Simulation summary

Calculations on the Ruddlesden-Popper phase Sr5Ti4O13 with 2 La-for-Sr and 2 Sc-for-Ti substitutions per 2 formula units (lowest-energy ordering found, relaxed to zero stress, SG P-1, in-plane axes of the ideal Ruddlesden-Popper cell labeled a ≤ b) with PBEsol on r2SCAN+rVV10 geometries (remark: not checked against measurements) yield a mean Born effective charge Z*aa of Sr of 2.44 e, a mean Born charge of strontium in the b direction of 2.45 e, an average Born effective charge of Sr along the c axis of 2.78 e, a mean Born effective charge Z*aa of La of 4.08 e, a mean Born charge of lanthanum in the b direction of 4.20 e and an average Born effective charge of La along the c axis of 4.01 e. With PBEsol on r2SCAN+rVV10 geometries, we obtain for SrZrO3 perovskite with 2 Er on Zr sites and 1 oxygen vacancy per 8 f.u. (most stable of the arrangements considered, mechanically free, symmetry Pm, pseudocubic a, b, c from shortest to longest) (remark: not checked against measurements) a mean Born effective charge Z*aa of Sr of 2.50 e, a mean Born charge of strontium in the b direction of 2.44 e, an average Born effective charge of Sr along the c axis of 2.47 e, a mean Born effective charge Z*aa of Zr of 5.90 e, a mean Born charge of zirconium in the b direction of 5.69 e and an average Born effective charge of Zr along the c axis of 5.62 e.